Calculated properties

We ran DD-r²SCANH on cubic scandium(III) fluoride and found that its theoretical bandgap energy is 12.63 eV.